DFT results

According to r²SCAN+rVV10, a shorted capacitor of wurtzite Al0.86Sc0.14N (0001) between Ni(111) electrodes (8 cation planes thick, ordered alloy with zigzag chains of the rarer cation, fcc Ni strained to fit the film, abrupt single-domain model, at the interface that the polarization points toward) (remark: not checked against measurements) has a number of contacts per unit area between film Sc and electrode Ni atoms of 11.5 per nm², a shortest contact distance between film Sc and electrode Ni atoms of 2.46 angstrom, an average contact length d_avg from scandium in the film to nickel in the electrode of 3.19 angstrom, a number of contacts per unit area between film Al and electrode Ni atoms of 29.6 per nm², a shortest contact distance between film Al and electrode Ni atoms of 2.50 angstrom and an average contact length d_avg from aluminum in the film to nickel in the electrode of 2.72 angstrom.